Computed values

formula  symmetry  functional  magnetic moment per atom [μB/atom]
BiCo₂O₆  P-31m, #162  DFT-PBEsol  0.18
CrGe₂  P6₂22, #180  DFT-PBEsol  0.00
LuRh2Tl  Fm-3m  DFT-r2SCAN  0.00
Cu₂HgGeSeS₃  Pmn2₁, #31  DFT-r2SCAN  0.00